DFT results

- 3C-SiC, tungsten interstitial (Wᵢ): G₀W₀@r2SCAN + r2SCAN relaxation energies (remark: a lower state may be missing; spin-orbit coupling matters here, and is left out; less sure for a partly filled d or f shell; not converged with the cell's size; not checked against measurements) (0/+1) level relative to the valence band maximum 2.08 eV
- HfZrO4 (Pc), F on O's site next to a vacancy of Zr, an ordered alloy, in its lowest form at each charge: DD-r2SCAN (remark: its two charges lie on unlike sites or axes; not checked against measurements) (-3/-1) level relative to the valence band maximum 1.99 eV, rate of change with pressure of E_T − E_V for the (-1/-3) level 7 meV/GPa, pressure coefficient of E_C − ε(-1/-3) 6 meV/GPa
- zinc-blende InP (F-43m), O on P's site next to a vacancy of In, in its lowest form at each charge: DD-r2SCAN (-2/-1) level relative to the valence band maximum 0.71 eV, rate of change with pressure of E_T − E_V for the (-1/-2) level -29 meV/GPa, pressure coefficient of E_C − ε(-1/-2) 116 meV/GPa
- cubic In₂O₃, ruthenium substituting for indium (RuIn), in its lowest form at each charge: DD-r2SCAN (remark: a doubtful electronic state; not checked against measurements) (0/+1) level relative to the valence band maximum 2.96 eV, rate of change with pressure of E_T − E_V for the (+1/0) level 4 meV/GPa, pressure coefficient of E_C − ε(+1/0) 32 meV/GPa
- alpha-GeSe, nickel substituting for germanium (NiGe): G₀W₀@r2SCAN + r2SCAN+rVV10 relaxation energies (remark: less sure for a partly filled d or f shell; not converged with the cell's size; not checked against measurements) (-2/-1) level relative to the valence band maximum 1.08 eV
- Cu2O (Pn-3m), Cd on Cu's site: hybrid DFT (HSE06) (remark: spin-orbit coupling matters here, and is left out; this method missed its lab check) (0/+1) level relative to the valence band maximum 1.28 eV, (0/+1) level's depth below the conduction band minimum 0.76 eV
- wurtzite GaN, nitrogen monovacancy (VN), net spin 1 μB at charge +2 and 0 μB at charge +1: hybrid DFT (HSE06) (remark: one charge is never the lowest (negative U)) (+1/+2) level relative to the valence band maximum 0.40 eV, (+1/+2) level's depth below the conduction band minimum 2.81 eV
- ferroelectric orthorhombic ZrO₂, titanium interstitial (Tiᵢ): r2SCAN with HSE06 band edges (remark: a lower state may be missing; less sure for a partly filled d or f shell; the host's gap may be too narrow) (+3/+4) level relative to the valence band maximum 2.78 eV, (+3/+4) level's depth below the conduction band minimum 2.72 eV, (+2/+3) level relative to the valence band maximum 3.26 eV, (+2/+3) level's depth below the conduction band minimum 2.23 eV